## Tb3SbO7 in Cmcm
DFT (r2SCAN) results
electron m* (∥ a): 0.53 m₀
m_e*[001]: 0.56 m₀
electron m* (∥ b): 0.57 m₀

## NiCoSnF6 in P312, trigonal
r2SCAN+U results
separation of the two highest valence bands in the VBM spin channel: 0.39 eV